cubic yttria, Al on the Y site (Al_Y), charge +2, spin 1, on the Y site with 6 O at a mean 2.28 Å, about C2 symmetry, nucleus: Y with 6 O at 2.22 to 2.48 Å, 2.34 Å from the atom with the most spin, mean of 2 alike | DD-PBE0 on HSE06 geometries (remark: the isotropic part lacks core polarization) | isotropic hyperfine constant a of yttrium-89 2.74 MHz | anisotropic ⁸⁹Y hyperfine parameter b (A∥ = a + 2b) 0.11 MHz